Calculated properties

At the PBEsol level, ordered SnS₁.₇₅Se₀.₂₅ (space group R3m) shows a cell parameter a of 7.394 angstrom, a cell length c of 17.90 angstrom, a mass per unit volume of 4.574 g/cm³, an average distance from each atom to its closest neighbor of 2.583 angstrom, a shortest bond length from Se to its first coordination sphere of 2.689 angstrom and a longest Se–neighbour distance in the first coordination sphere of 2.689 angstrom.

According to PBEsol, TiNiSi (space group F-43m) has an average electron effective mass of 0.84 m0.